DFT results

Task: estimate the PET-OMat-S (machine-learned potential) result for Ni substituting for Pd in HfCoPdIn (F-43m) (1 in 8).
Answer: substitution energy 0.42 eV

Q: What does v2-sregTM give for a neutral vacancy on the Pt sublattice (VPt) (site 2 of 4) in Ti$_2$Pt$_9$In (P4/mmm) (calculated in a cell of 24 atoms)?
A: The density of states within about 0.4 eV of the Fermi level is 0.412 states/eV per atom.

Q: What does MGGAC give for a (11$\bar{2}$0) slab of SrPtGa (P$\bar{6}$m2) (10.8 Å thin film) (remark: doubtful)?
A: The density of states within about 0.2 eV of the Fermi level is 0.476 states/eV per atom.

Task: estimate the PBEsol result for a Sn dopant on a Zr site (SnZr) (site 1 of 2) in Zr$_2$NbMo$_3$N$_6$ (P312) (on 1 of 6 sublattice sites).
Answer: density of states within about 0.4 eV of the Fermi level 0.399 states/eV per atom

Task: estimate the PBEsol result for the (11-20) surface of Sr2TeBr2 (P-3m1) (4.7 Å film).
Answer: surface energy 0.36 J/m2

Task: estimate the HSE06 result for a neutral Ba vacancy in BaScAsO5 (C2/c) (32-atom cell).
Answer: theoretical widest gap near the Fermi level 3.038 eV, theoretical gap between filled and empty levels 2.427 eV, net spin moment of the cell 2 μB and largest spin moment on one atom 0.817 μB

Q: What does HSE06 give for Cu$_2$ZnSiSe$_4$ (copper zinc silicon selenide) (Fmm2)?
A: The median energy of the optical transitions is 6.064 eV.

Q: What does r2SCAN give for a (001) slab of Ba$_4$PtP (C2/c) (9.5 Å thin film)?
A: The work function is 2.29 eV.

Q: What does PBEsol give for a neutral vacancy on the Ge sublattice (VGe) (site 1 of 2) in Si$_4$CGe$_3$ (P$\bar{4}$m2) (calculated in a cell of 64 atoms)?
A: The density of states within about 0.4 eV of the Fermi level is 0.128 states/eV per atom.

Q: What does HSE06 give for a (100) film of FeIrB (about 8 Å thick (on the ordered crystal's own axes), with Co for the outermost Fe)?
A: The density of states within about 0.2 eV of the Fermi level is 0.304 states/eV per atom, the spin polarisation near the Fermi level is -5.74 % and the largest spin moment on one atom is 3.213 μB.

Task: estimate the evGW0@r2SCAN result for LaBiO$_2$Br$_2$ (P4mm).
Answer: median energy of the optical transitions 7.821 eV

Task: estimate the r2SCAN result for ordered Cd$_{0.5}$Zn$_{0.5}$Te (P1).
Answer: lattice constant a 4.452 Å, lattice constant b 7.362 Å and lattice constant c 11.85 Å

Q: What does r2SCAN+SOC give for a neutral vacancy on the Ag sublattice (VAg) (site 2 of 3) in Ca$_2$Ag$_4$Zn$_3$Al (P$\bar{4}$m2) (calculated in a cell of 30 atoms) (remark: doubtful)?
A: The density of states within about 0.4 eV of the Fermi level is 0.403 states/eV per atom.

Task: estimate the r2SCAN+D3(BJ)-ATM+SOC result for the (100) surface of Y2Sb (I4/mmm) (6.6 Å film).
Answer: theoretical band gap 0.00 eV

Q: What does PET-OMat-S+D3(BJ) (machine-learned potential) give for Y2ScH3I6 (Cm)?
A: The volume is 24.7 Å³/atom.

Task: estimate the sX-LDA result for a (11$\bar{2}$0) slab of Mg$_3$N$_2$ (magnesium nitride) (R$\bar{3}$c) (8.1 Å thin film).
Answer: ionization energy 3.36 eV

Q: What does LDA give for a (10$\bar{1}$1) slab of Li$_2$CaAg$_2$As$_2$ (R$\bar{3}$m) (11.2 Å thin film)?
A: The electron affinity is 3.76 eV.

Q: What does r2SCAN give for a (10$\bar{1}$0) slab of La$_3$AuGa$_3$Ge$_2$ (P$\bar{6}$2m) (12.6 Å thin film)?
A: The mean distance to the nearest neighbour is 2.779 Å, the distance between the film's outermost nuclei is 11.64 Å and the shortest distance between two atoms is 2.579 Å.

Task: estimate the PET-OMat-S (machine-learned potential) result for a (110) slab of Ga$_3$As$_2$Sb (Cmc2$_1$) (8.1 Å thin film).
Answer: surface energy 0.42 J/m2

Task: estimate the HSE06 result for FeNb$_2$Te$_3$S$_3$ (Cm).
Answer: net magnetic moment 0.31 μB/atom

Task: estimate the r2SCAN result for neutral interstitial Cu (Cu$_{\mathrm{i}}$) in Sn$_5$Ge$_7$ (P3m1) (calculated in a cell of 36 atoms).
Answer: largest shift of a host atom 0.551 Å

Task: estimate the HSE03 result for a neutral Pt vacancy in LaPtBi (P63mc) (54-atom cell) (remark: doubtful).
Answer: density of states within about 0.4 eV of the Fermi level 0.296 states/eV per atom

Task: estimate the r2SCAN result for a (101) slab of Zr$_5$RuFe$_4$ (P4/mmm) (12.4 Å thin film).
Answer: density of states within about 0.2 eV of the Fermi level 0.814 states/eV per atom, spin polarisation near the Fermi level -22.52 % and largest spin moment on one atom 3.034 μB

Task: estimate the HSE06 result for a neutral vacancy on the Ni sublattice (VNi) (site 3 of 3) in Y$_2$Ni$_4$ZnAs$_3$ (P$\bar{4}$m2) (30-atom host supercell, chemical potentials taken from the elemental phases) (remark: doubtful: it includes the strain energy of another functional's geometry).
Answer: formation energy 0.66 eV